Computed values

At the HSE06-D3(BJ)//r2SCAN+rVV10 with a ωB97M-V cluster correction level, the etch step (*Si)GeI3 → *SiI + GeI2(g) (GeI2 leaving) on H-Si(111) surface with each top Si atom singly terminated (1.15 nm² surface cell) (remark: r2SCAN+rVV10 missed its lab check on barriers) shows an activation barrier of 1.12 eV. At the RPBE//r2SCAN+rVV10 level, the reaction O-MoOCl3* + H2O → O-MoCl3(OH)2* (addition across a double bond; following O-H* + MoOCl4 → O-MoOCl3* + HCl; the grafted Mo is bonded to one O of the surface) on SiO2(101) surface (α-cristobalite) bearing 4.9 OH/nm² as single silanols (1.63 nm² surface cell) (remark: not checked against measurements; a higher saddle may lie on the way) shows an activation barrier (from the adsorbed state) of 1.64 eV, a transition-state energy (relative to the separated reactants) of 1.15 eV and a reverse barrier of 0.54 eV.